Simulation summary

[hybrid DFT (HSE06)] β-Si3N4, Ta in an interstitial position, charge -2, spin 1/2, about C1 symmetry, nucleus: Ta with 5 N at 2.39 to 2.69 Å and 3 Si at 2.46 to 2.70 Å, part of the defect and with the most spin (remark: a lower, rearranged state exists): net spin on the atom (in its Voronoi cell) = 0.787 electrons, net s spin on the atom (in its PAW sphere) = 0.275 electrons, net p spin on the atom (in its PAW sphere) = -0.002 electrons, net d spin on the atom (in its PAW sphere) = 0.569 electrons
[r2SCAN-D4/SMD//B3LYP-D4] acid-hydrolytic rupture of the Si–N linkage of Si(OH)3-NH2 (a molecular model of silicon nitride) by H3O⁺ in aqueous media, extra explicit waters: 6, etchant: 1 M, mechanism: associative (remark: this method missed its lab check; in ωB97M-V/SMD it lies below a neighboring minimum, so is no barrier from that side): Gibbs energy of the second transition state relative to the separated reactants (H transfer, 25 °C) = -23.4 kJ/mol
[harmonic transition-state theory on rev-vdW-DF2] the reaction TiCp(NH)Cl2* → TiCpNCl2* + H* on N/Ti-terminated TiN(100) (remark: this method missed its lab check on barriers): log10 of the forward rate constant in s⁻¹ (200 °C) = 2.9, log10 of the forward rate constant in s⁻¹ (300 °C) = 4.6, log10 of the forward rate constant in s⁻¹ (400 °C) = 5.8, log10 of the backward rate constant in s⁻¹ (300 °C, per site at unit coverages) = 9.0
[r2SCAN+rVV10] Mg/W co-substituted Hf0.5Zr0.5O2 (monoclinic, P21/c) with cation fractions of 3.12% and 3.12%, respectively, relaxed lattice parameters and positions (zero stress), one Hf15Zr15MgWO64 SQS, no configurational averaging (remark: not checked against measurements): shortest edge of the pseudocubic cell = 5.101 Å, middle edge of the pseudocubic cell = 5.195 Å, longest edge of the pseudocubic cell = 5.266 Å
[rev-vdW-DF2//r2SCAN+rVV10] clean GaN(0001)-(2×2) with Ga adatoms, reaction H2(g) → H* + H* (dissociative adsorption; H goes to the Ga adatom and H to the Ga rest atom) at an adatom and the nearest rest atom (bare Ga and bare Ga), lateral cell area of 1.05 nm² (remark: r2SCAN+rVV10 missed its lab check on barriers): activation barrier (from the adsorbed state) = 0.34 eV, transition-state energy (relative to the separated reactants) = 0.22 eV, reverse barrier = 1.30 eV, overall barrier (largest rise from any state to a later one) = 0.34 eV
[ωB97M-V/SMD//B3LYP-D4] fifth transition state in the aqueous cleavage of the Si-N bond of SiF3-NHSiH3 (a cluster model of silicon nitride) by water (helped by H2SO4), 3 further explicit waters, etchant at 1 mol/L, its parts already together, associative path; at this point: Si-O breaks and H transfer: Si-N Wiberg bond order (bond to the leaving group) = 0.47, intrinsic atomic orbital charge on the central Si = 1.99 e, intrinsic atomic orbital charge on the leaving N = -0.94 e
[ωB97M-V/SMD//B3LYP-D4] intermediate in the aqueous cleavage of the Si-O bond of SiH-O at a corner of the cage Si4O6, whose other corners bear H (a cluster model of hydrogen silsesquioxane) by F⁻, 3 further explicit waters, etchant at 1 mol/L, associative path; at this point: adduct: Si-O Wiberg bond order (bond to the leaving group) = 0.46, intrinsic atomic orbital charge on the central Si = 1.64 e, intrinsic atomic orbital charge on the leaving O = -1.02 e, Si-F Wiberg bond order (new bond) = 0.50
[RPBE on r2SCAN geometries] CoSi2 [Fm-3m, cubic], dissolved Cu, chemical potentials bounded by the elemental phases or spontaneous vacancy formation, competing compounds not considered (remark: the same calculation in r2SCAN missed its lab check; this route is in doubt): equilibrium activation energy of diffusion by Co vacancies, from its most stable site (Co-rich) = 5.03 eV, equilibrium activation energy of diffusion by Si vacancies, from its most stable site (Co-rich) = 2.66 eV, equilibrium activation energy of diffusion by Co vacancies, from its most stable site (Si-rich) = 3.26 eV, equilibrium activation energy of diffusion by Si vacancies, from its most stable site (Si-rich) = 4.60 eV
[rev-vdW-DF2] Ti in place of one Ir atom 3.8 Å below the Ir(100) surface (remark: the real surface reconstructs, unlike this one): height of Ti above the clean surface's top atoms = -3.79 Å, displacement of Ti from the lattice site = 0.02 Å, distance from Ti to the nearest Ir = 2.70 Å, Bader charge of Ti = 1.43 e, largest displacement of a host atom = 0.03 Å
[optB88-vdW//rev-vdW-DF2] the reaction AlH(CH3)2* + CuCl* → AlH(CH3)2Cl* + Cu* on Al-terminated θ-CuAl2(001) (remark: the same calculation in rev-vdW-DF2 missed its lab check; no saddle, as the path falls straight to the products): energy of the proposed path's top above the separately adsorbed reactants = 0.33 eV
[HSE06 ΔSCF] o-phase Hf0.5Zr0.5O2(100) on an amorphous SiO2 layer, Si atom (bonded to 4 O at 1.60 to 1.64 Å; 6.4 Å into the amorphous SiO2 from the interface) in a stack (remark: atoms' shifts narrowly missed their lab check; one small model of the interface; the alloy is an ordered stand-in; the frozen core made Si's shifts 12% too large in test molecules): core-level Si 2p binding-energy shift (relative to the mean line inside the amorphous SiO2) = 0.04 eV
[transition-state theory on r2SCAN+rVV10] bare Cu(111) slab, RuO4 adsorbed on a full inhibitor layer of ethanethiol (bound by EtSH → C2H5S* + ½ H2; 6.1 per nm²), 1.48 nm² supercell, gas pressure 10 Pa (remark: not checked against measurements; each molecule is taken to wait as the bound ion; the adsorbed precursor is ionized, so this holds only at about one per cell; with estimated vibrations): log10 of the equilibrium fractional coverage by the intact molecule, ignoring reactions (250 °C) = -2.0